Calculated properties

Si5GeP8 (space group R-3m); optB86b-vdW (remark: doubtful: it includes the strain energy of another functional's geometry); energy relative to the composition-weighted average of Ge3P4 and Si3P4 in their Fd-3m forms: 12.29 meV per atom